DFT results

| crystal | space group | system | theory | remark | (3−/5−) level relative to the valence band maximum [eV] | (3−/5−) level's depth below the conduction band minimum [eV] |
|---|---|---|---|---|---|---|
| Si2CN4 | Aea2 | rhenium at the carbon position (ReC) | DD-RSH-CAM | spin-orbit coupling matters here, and is left out; less sure for a partly filled d or f shell; a charge may not be stable; an unsure finite-size correction; the carriers may be the host's own | 7.21 | 0.25 |